Computed values

PET-OMat-S (machine-learned potential) predicts that high quartz (SiO2) has a structural energy difference relative to the C2221 form of 11.56 meV/atom.
SevenNet-0+D3(BJ) (machine-learned potential) predicts that rutile GeO2 (space group P42/mnm, tetragonal) has a structural energy difference relative to the C2221 form of -111.1 meV/atom.
DFT-r2SCAN gives ice VIII (H2O) (remark: doubtful: it includes the strain energy of another functional's geometry) a structural energy difference relative to the C2221 form of -35.94 meV/atom.
AM05 gives cubic perovskite SrMnO3 (remark: not the ground state; doubtful: it includes the strain energy of another functional's geometry) a structural energy difference relative to the C2221 form of 47.75 meV/atom.
SevenNet-0 (machine-learned potential) gives SnO2 (space group P6222, hexagonal) a structural energy difference relative to the C2221 form of 33.34 meV/atom.